First-principles data

Q: What does HSE06 on r2SCAN geometries give for an In atom (bonded to 5 O; 3.63 Å from the defect) at interstitial H (charge -1; as H on metal; nearest metals In at 1.8 Å, In at 2.3 Å, In at 2.5 Å, In at 3.1 Å and In at 3.1 Å) in amorphous In-Zn mixed oxide with a molar In-to-Zn ratio of 5:1 (remark: such values missed their lab check, which had only other elements; a learned potential made the glass; usually not the lowest form at this charge; includes a lasting rearrangement of the glass)?
A: The quadrupole coupling constant C_Q of ¹¹⁵In is -191 MHz.